First-principles data

r2SCAN meta-GGA run on amorphous In-Zn oxide (In:Zn = 1:5), Zn atom (bonded to 4 O; 3.33 Å from the defect) at an O vacancy holding one H (charge +1; as H on metal; the missing O was bonded to 2 In and 1 Zn; nearest metals Zn at 2.0 Å, In at 2.1 Å, In at 2.5 Å, Zn at 2.8 Å and Zn at 3.2 Å) (remark: not checked against measurements; a learned potential made the glass; without the cell's charged background, about 0.2 eV higher per unit of positive charge; with the core hole its sign may differ) finished: Zn 1s XPS binding energy shift (initial-state approximation) referenced to the mean of all Zn sites in the defect-free film = -0.04 eV, defect-induced initial-state shift in the Zn 1s binding energy of the same atom = 0.03 eV
ωB97M-V/SMD//B3LYP-D4 run on second transition state in the aqueous cleavage of the Ge-H bond of GeH3-H by NH2O⁻, 3 further explicit waters, etchant at 1 mol/L, direct path with no adduct; at this point: H transfer finished: IAO-derived charge of the germanium center = 0.83 e, IAO atomic charge on the departing H atom = -0.46 e
HSE06 hybrid DFT run on wurtzite AlN in P63mc, Be on Al's site next to Y on Al's site, in its lowest form at each charge (remark: not checked against measurements) finished: lowest principal value of the elastic dipole tensor for q = -1, E_F = E_VBM (positive = expansive) = 0.4 eV, intermediate principal component of the defect elastic dipole in charge state -1, Fermi energy at the valence-band maximum, positive for a defect that expands the host = 16.8 eV, elastic dipole tensor, max. principal value (q = -1, E_F at VBM, > 0 for expansion) = 18.7 eV
r²SCAN on HSE06 geometries run on monoclinic ZrO2, Cl_O–Si_Zr complex, charge 0, spin 1/2, on the O site with 3 Zr at a mean 2.09 Å, about C1 symmetry, nucleus: Zr with 7 O at 2.07 to 2.27 Å, 3.18 Å from the atom with the most spin (remark: not checked against measurements; this charge is never the stable one) finished: e²qQ/h (⁹¹Zr) = -13.8 MHz
r2SCAN meta-GGA run on amorphous ternary oxide containing indium and zinc in a mole ratio of 5 to 1, Zn atom (neighbours O at 1.96, 1.96, 1.96 and 2.03 Å; nearest metal In at 3.07 Å; 2.4 Å from the defect) at interstitial H (charge +1; as a hydroxyl; nearest metals Zn at 2.4 Å, In at 2.6 Å, In at 2.7 Å, In at 2.8 Å and Zn at 2.8 Å) (remark: such values missed their lab check; a learned potential made the glass) finished: nuclear quadrupole coupling constant C_Q of ⁶⁷Zn = 17.2 MHz, EFG tensor asymmetry = 0.21
LAK on r²SCAN geometries run on amorphous-phase InGaZnO4, O atom (bonded to 2 In, 1 Ga and 1 Zn; 3.46 Å from the defect) at an O vacancy with one H 4.2 Å away (charge -1; as H on metal; the missing O was bonded to 2 In, 1 Ga and 1 Zn; the metals nearest to the vacant site are In at 1.6 Å, In at 2.0 Å, Zn at 2.2 Å, Ga at 3.3 Å and Ga at 3.4 Å) (remark: such values missed their lab check; a learned potential made the glass; metals trap two of the electrons, and in HSE06 such forms are almost never as stable as charge +1) finished: C_Q(¹⁷O) = -2.21 MHz
r2SCAN meta-GGA run on monoclinic Ga2O3, Be_Ga–V_O complex, charge +1, at a 4-fold site of Ga and a 3-fold site of O, Cs symmetry, atom: the defect's Be, with 3 O as neighbours finished: largest principal self-force constant with all other atoms frozen = 22.2 eV/Å², middle eigenvalue of the on-site force-constant matrix with all other atoms held fixed = 20.7 eV/Å², on-site force constant along the softest direction (all other atoms fixed) = 7.59 eV/Å²
r2SCAN meta-GGA run on Al diffusion along the Σ13 (320)[001] symmetric tilt grain boundary in fcc Cu (remark: this method missed its lab check) finished: E(substitutional Al) − E(most stable Al state there) = 0.00 eV, relative energy of the substitutional Al–vacancy pair on Cu sites, referenced to the most stable Al state there = 0.25 eV, relative stability of the Al interstitial/interstitialcy (energy above the lowest-energy Al state there) = 0.28 eV
HSE06 hybrid DFT run on m-HfO2, Ag_i center, charge +2, spin 1/2, about Ci symmetry, nucleus: Ag with 4 O at 2.07 Å and 2 Hf at 2.59 Å, part of the defect and with the most spin finished: site spin magnetisation (Voronoi-cell integration) = 0.405 electrons, spin-up minus spin-down s occupation in the atom's PAW sphere = -0.010 electrons, integrated p spin density inside the atomic PAW sphere = -0.008 electrons, d contribution to the site's PAW-sphere spin magnetisation = 0.445 electrons
HSE06 hybrid DFT run on Ga dangling bond (backed by two As and one O) with added SH near the interface of Al2O3 on cation-terminated In0.5Ga0.5As(001), In0.5Ga0.5As side of interface 2 with Al2O3 (lower In0.5Ga0.5As(001) face, cation-terminated), distance 0.3 Å (remark: one site in one model; one charge is only metastable; a lower structure may be missing; the passivant also bonds to other atoms; this method missed its lab check) finished: (0/-1) charge transition level above the VBM of In0.5Ga0.5As = 1.15 eV, (-1/-2) charge transition level above the VBM of In0.5Ga0.5As = 1.35 eV
optB88-vdW//rev-vdW-DF2 run on the reaction CO* → C* + O* on Ir(211) precovered with 9.1 CO per nm², 1.09 nm² cell (remark: the same calculation in rev-vdW-DF2 missed its lab check on clean surfaces' barriers) finished: activation energy from the adsorbed reactant = 2.84 eV, reverse reaction barrier with respect to separately adsorbed products = 1.05 eV, E_TS relative to the gas-phase reactant = 1.25 eV, E_TS(covered) − E_TS(clean), both relative to the gas phase = 1.47 eV
PBEsol on r²SCAN geometries run on HfC in Fm-3m, Zn_Hf center, Δμ_i ≤ 0 and vacancy E_f ≥ 0 as the only bounds on the rich limits, no limits from other compounds (remark: not checked against measurements) finished: dissolution energy of Zn from bulk Zn (Hf-rich) = 5.88 eV, dissolution energy of Zn from bulk Zn (C-rich) = 4.66 eV
RPBE run on Pt at the Cu(111)/TiN(111) coincidence interface with Ti-terminated TiN, interfacial solute density of one atom per 0.66 nm², 4:3 surface cells in coincidence at 30°, TiN side strained by -2.4% and -2.4% (remark: the same calculation in r2SCAN missed its lab check; an idealized interface, with no sites tried inside the TiN; the conductor would break within itself first) finished: Rice-Wang change in work of separation per solute atom, solute on the Cu fracture surface (negative if embrittling) = 0.38 eV
HSE06 + transition-state theory with a kT/h prefactor run on V_O near the interfaces of SiO2 on polar-terminated GaN, 1.8 Å into the amorphous SiO2 from interface 2, the N face, (000-1), of GaN against SiO2, total charge +1, reaction: H in the O vacancy → the vacancy + H on a nearby anion (remark: one path at one site in one model; not checked against measurements) finished: log10 of the ZPE-corrected forward rate constant in s⁻¹ at 125 °C = -3.4, log10 of the ZPE-corrected forward rate constant in s⁻¹ at 400 °C = 3.5, log10 of the ZPE-corrected reverse rate constant in s⁻¹ at 125 °C = 2.7, log10 of the ZPE-corrected reverse rate constant in s⁻¹ at 400 °C = 7.1
HISS run on α-quartz SiO2 in P3221, Hf on Si's site next to interstitial F, net spin 1 μB at charge 0 and 0 μB at charge -1, in a metastable form at charge 0 finished: total mass-weighted distortion ΔQ (0/-1) = 3.89 amu^½ Å, maximum displacement of any atom between the q = 0 and q = -1 geometries = 0.36 Å
r2SCAN meta-GGA run on amorphous 5:1:6 indium-gallium-zinc oxide, In atom (bonded to 5 O; 3.09 Å from the defect) at interstitial H (charge +1; as a hydroxyl; nearest metals Ga at 2.4 Å, In at 2.6 Å, Zn at 2.9 Å, In at 3.1 Å and In at 3.2 Å) (remark: not checked against measurements; a learned potential made the glass; without the cell's charged background, about 0.2 eV higher per unit of positive charge; with the core hole its sign may differ) finished: In 1s XPS binding energy shift (initial-state approximation) referenced to the mean of all In sites in the defect-free film = -0.02 eV, defect-induced initial-state shift in the In 1s binding energy of the same atom = -0.19 eV
r²SCAN with a full core hole run on amorphous ternary oxide containing indium and gallium in a mole ratio of 1 to 2, O atom (neighbours In at 2.12 Å (which has 5 O), In at 2.12 Å (6 O), Ga at 2.13 Å (5 O), In at 2.20 Å (6 O)), pristine, quenched model 5, 1 eV broadening, energies calibrated against the measured ZnO peak (remark: such values missed their lab check; a learned potential made the glass) finished: oxygen K-edge XAS onset (0.25 Mb cross-section threshold) = 531.61 eV, absorption-weighted mean photon energy ⟨E⟩ at the O K edge from 528 to 548 eV = 538.55 eV, X-ray absorption peak energy E_p (O K edge, 1st of 4 peaks) = 533.0 eV, energy of the 2nd of 4 peaks in the O K-edge XANES = 535.8 eV, position of the 3rd of 4 oxygen K-edge X-ray absorption peaks = 537.8 eV, location of the 4th of 4 maxima in the O K-edge absorption cross-section = 540.5 eV
r2SCAN meta-GGA run on amorphous 2:1:3 indium-gallium-zinc oxide, O atom (bonded to 1 In and 3 Zn; 2.85 Å from the defect) at an O vacancy (charge 0; the missing O was bonded to 1 In, 1 Ga and 2 Zn; nearest metals Zn at 1.6 Å, Zn at 1.6 Å, In at 2.0 Å, Ga at 2.3 Å and Zn at 3.3 Å) (remark: not checked against measurements; a learned potential made the glass; with the core hole its sign may differ) finished: O 1s XPS binding energy shift (initial-state approximation) referenced to the mean of all O sites in the defect-free film = -0.03 eV, defect-induced initial-state shift in the O 1s binding energy of the same atom = 0.13 eV
PBE0-D3(BJ)/SMD//B3LYP-D4 run on aqueous reaction C2H8O2Si2 (SMILES C[Si]1(C)O[SiH2]O1) + H3PO4 → Si(CH3)2(OSiH2OH)(OP(O)(OH)2), solutes in molecular (undissociated) form, 1 M in pure water, implicit solvation only (remark: checked against only a few measurements) finished: G(products) − G(reactants) at 25 °C = -88.7 kJ/mol
r²SCAN on r²SCAN+rVV10 geometries run on amorphous Nb2O5, reaction Nb-O + HCl → Nb-Cl + H-O of one molecule with one Nb-O bond, at one 1.79 Å bond picked for a low transition state, with the attacked Nb bonded to 6 O, and the leaving O to 2 Nb at an angle of 144° to the bond (remark: the same calculation in r2SCAN+rVV10 missed its lab check on reaction energies; a learned potential made the glass; other bonds change too; the search is unsure in glasses with a metal; the molecule falls apart with no barrier; the attacked bond doesn't fully break) finished: energy of reaction from the separated gas molecule and glass, negative when energetically favored = -0.40 eV
r2SCAN meta-GGA run on Al-site Zn near the a-Al2O3/a-InGa3Zn2O8 interface, at a depth of 0.2 Å in amorphous Al2O3 from interface 2, 4-fold coordinated by O (remark: one site in one model; a metastable level in HSE06; the glass itself may hold the carrier; involves a charge at which the stack's own anions bond to each other; the same calculation in HSE06 missed its lab check) finished: E(+1/0) − E_V, with E_V of amorphous InGa3Zn2O8 = 0.35 eV
optB88-vdW//rev-vdW-DF2 run on TaCl5* → TaCl4* + Cl* on the Al-terminated Al3Ta(110) surface with 5.0 C2H5/nm² preadsorbed, slab area 1.4 × 10⁻¹⁴ cm² per cell (remark: the same calculation in rev-vdW-DF2 missed its lab check on clean surfaces' barriers; the layer rearranges into a higher form than its reference, and a lower one may exist; no saddle was found on the path) finished: E_max(proposed path) − E(adsorbed reactant) = 0.91 eV, peak energy of the proposed reaction pathway with respect to the gaseous reactant = 0.32 eV
HSE06+D3(BJ) run on interstitial oxygen near the interface between amorphous HfO2 and monolayer MoS2, 0.1 Å into the monolayer MoS2 from interface 1, bonded to 1 S at charge 0, bonded to 1 H + 1 Hf at charge -2 (remark: one site in one model; the defect moves or rebonds away from this site; this method missed its lab check) finished: (0/-2) charge transition level above the VBM of monolayer MoS2 = 1.61 eV, trap depth ε(0/-2) below the monolayer MoS2 CBM = 0.51 eV, E(0/-2) − E_V, with E_V of amorphous HfO2 = 2.43 eV, E_C − E_t (0/-2, a-HfO2) = 3.13 eV
r2SCAN meta-GGA run on Re in P63/mmc, cleavage on the (11-20) plane, cut between atomic planes 1.38 Å apart (remark: in r2SCAN the structure is unstable, or nearly so, even before it's strained) finished: decohesion stress at 1.4 Å opening without atomic relaxation = 28.0 GPa, decohesion stress at 1.9 Å opening without atomic relaxation = 18.9 GPa, decohesion stress at 2.6 Å opening without atomic relaxation = 9.27 GPa, decohesion stress at 3.6 Å opening without atomic relaxation = 2.78 GPa
r²SCAN+rVV10 run on otherwise H-covered Si(110), band of the antisymmetric C-H stretch of CH3 bonded to Si (2 modes per cell) at the reacting site after the step SiH3CH3(g) → SiH2CH3* + H* (at two bonded surface atoms (bare Ge and bare Ge)), 1.3 nm² cell (remark: not checked against measurements; the product may have lower forms) finished: integrated IR absorption intensity per cell, polarised along the surface normal = 2.4 km/mol
r2SCAN meta-GGA run on antiferrodistortive SrTiO3, V_Ti center, net magnetization 1 μB (q = -1), 0 μB (q = -2), metastable geometry for q = -1 (remark: one charge is never the lowest (negative U); one charge would lose its carrier to a band; depends on the cell's size; may include a distortion of the host itself; from an extrapolated curve; such values missed their lab check) finished: E_rel (q = -1, from the q = -2 geometry) = 1.00 eV, electron–phonon coupling strength (Huang–Rhys factor) in charge state -1, from the geometry of charge state -2 = 31
r2SCAN meta-GGA run on Au atom dissolved interstitially in amorphous Si3N4, in the +3 charge state, mean over the most stable site of each cell (remark: a learned potential made the glass; charge or spin leaves the guest in some cells; the guest binds to a flaw of the glass in some cells) finished: q_Bader(Au) = 0.62 e, M_tot = 0.5 Bohr magnetons
r²SCAN+rVV10 run on rutile-structured TiO2 with Ti-site co-substitution of 1 Zn and 2 Sb per 16-f.u. supercell, most stable configuration found, fully relaxed cell, P1 symmetry (remark: not checked against measurements; the rutile cell can't hold a distortion that may lower it; its symmetry isn't settled) finished: effective number of neighbours coordinating antimony = 6, Δr_max(Sb) from the ideal site = 0.05 Å, average bond length at the Zn sites = 2.045 Å, d_min of Zn bonds = 2.038 Å, effective number of neighbours coordinating zinc = 6, Δr_max(Zn) from the ideal site = 0.02 Å
HSE06 hybrid DFT run on interstitial C near the interface of SiO2 on the polar faces of 4H-SiC (model 3), 4.8 Å into the amorphous SiO2 from interface 1, the Si face, (0001), of 4H-SiC against SiO2, bonded to 1 O + 1 Si at charge +2, bonded to 1 O + 2 Si at charge -2, Fermi level at the VBM of 4H-SiC, against graphite (remark: one site in one model; includes a wider rearrangement of the stack; the defect moves or rebonds away from this site; not checked against measurements) finished: formation energy (q = 0) = 4.12 eV
r2SCAN meta-GGA run on amorphous In-Ga-Zn oxide (In:Ga:Zn = 2:1:1), O atom (bonded to 2 In and 2 Ga; to 2 In, 2 Ga and 1 Zn without the defect; 3.79 Å from the defect) at an O vacancy with one H 2.1 Å away (charge -1; as H on metal; the missing O was bonded to 2 Ga and 1 Zn; the metals nearest to the vacant site are Ga at 1.6 Å, Zn at 1.9 Å, Ga at 1.9 Å, Ga at 2.7 Å and Zn at 3.4 Å) (remark: such values missed their lab check; a learned potential made the glass; it may ionize in a larger cell; metals trap two of the electrons, and in HSE06 such forms are almost never as stable as charge +1; the sign means little, as η is near 1) finished: C_Q(¹⁷O) = -3.10 MHz, EFG tensor asymmetry = 0.91
r2SCAN meta-GGA run on one additional He atom incorporated in an amorphous Ru50Ta50 matrix, in one cell, at the highest saddle of the easiest endless path, with nearby atoms Ta 2.00, Ta 2.01, Ta 2.25, Ta 2.36, Ta 2.53 Å away (remark: a learned potential made the glass; no mode is imaginary here, as the unstable one also moves the host) finished: vibrational frequency ν_min of He (lowest of 3 modes, fixed host) = 110 cm-1, vibrational wavenumber of He in the frozen host (intermediate of three modes) = 389 cm-1, helium vibrational wavenumber in the fixed host (highest of three modes) = 549 cm-1
HSE06-D3(BJ) on r²SCAN+rVV10 geometries run on PtSSe (Se-Pt-S from the bottom) on ZrS2 bilayer in AbC BcA stacking, atomic planes listed from the bottom, A/B/C for anions, layers strained to share one in-plane unit cell (remark: not checked against measurements) finished: ΔV (top vacuum − bottom vacuum) = -734.6 mV